Simulation summary

tetragonal Sc₂MgTiC (No. 123); DFT-r2SCAN; CIELAB lightness 74; CIE a* 3; yellowness (b*) -2; metric chroma C*ab 3
monoclinic Na₄Y₃VO₈ (No. 12); r2SCAN+U; nearest-neighbour V–O distance 2.09 Å; nearest-neighbour Y–O distance 2.24 Å; nearest-neighbour Na–O distance 2.44 Å